Calculations on an In atom (bonded to 6 O; 3.13 Å from the defect) at interstitial H (charge -1; as a hydroxyl; nearest metals Ga at 2.3 Å, Zn at 2.5 Å, Zn at 2.6 Å, In at 3.0 Å and Zn at 3.1 Å) in amorphous InGaZnO4 (cooled at 3 K/ps) with DFT-r2SCAN (remark: such values missed their lab check, which had only other elements; a learned potential made the glass; it may ionize in a larger cell; metals trap two of the electrons, and in HSE06 such forms are almost never as stable as charge +1) yield a C_Q(¹¹⁵In) of 165 MHz and an EFG tensor asymmetry of 0.30.